First-principles data

[r²SCAN] In4GaSb2As3 (Cm): shortest Sb–neighbor distance in the first coordination shell = 2.660 Å, longest Sb bond length in the first coordination shell = 2.830 Å
[HSE06+D3] SbAs3Se6 (P21/m): shortest Sb–neighbor distance in the first coordination shell = 2.650 Å, longest Sb bond length in the first coordination shell = 2.661 Å